ZrSnSe4, free-standing 2D crystal by GGA-PBEsol → E_f -0.77 eV per atom
ordered Sn0.25Ge0.75 (I-42d) by WC (remark: doubtful: it includes the strain energy of another functional's geometry) → E_f 0.03 eV per atom